RhNiAs(110) (space group P4/nmm, no. 129), non-spin-polarized / r2SCAN+rVV10 / vacuum work function: 4.73 eV
Pd5Ni(103) (space group P4/nmm, no. 129) / DFT-r2SCAN / vacuum work function: 4.85 eV